Within LAK on r²SCAN geometries, a Zn atom (bonded to 4 O at 1.86 to 2.08 Å) in low-density non-crystalline InGaZnO4 (mass density 4.75 g/cm³) (non-defective cell, melt-quench realization 6) (remark: such values missed their lab check; a learned potential made the glass) is found to have a ⁶⁷Zn quadrupolar coupling constant C_Q of -23.9 MHz.